crystal  space group  theory  result  experiment
MoO₂Br₂  Cc  r²SCAN+rVV10  ΔH_f -1.42 eV per atom  MoO2Br2 (phase not stated): formation enthalpy -150.4 kcal/mol (298 K)
olivine-type NaTbGeO₄  -  DFT-HSE06  high-frequency dielectric constant ε_∞ 2.97; index of refraction (n) 1.72; birefringence magnitude 0.041; reflectivity below the band gap 0.070; electronic polarisability 9.24 Å³ per formula unit  -